DFT results

r2SCAN gives Pd6Ge2Si [P-62c] (remark: doubtful: it includes the strain energy of another functional's geometry) an energy relative to the P-62m order with 50% unlike pairs of 32.08 meV/atom.

r2SCAN predicts that Cr2MoN3 [P-62c] (remark: doubtful: it includes the strain energy of another functional's geometry) has an energy relative to the P-62m order with 50% unlike pairs of -75.99 meV/atom.